crystal & space group & system & theory & remark & most positive thermodynamically stable charge state [e] \\
\hline
tetragonal ordered Mg0.5Zn0.5Se & P-4m2 & chlorine interstitial defect, alloy with an ordered atomic arrangement & HSE & a lower state may be missing; a further charge may be stable; the guest may have taken a host atom's site; this method missed its lab check & 1 \\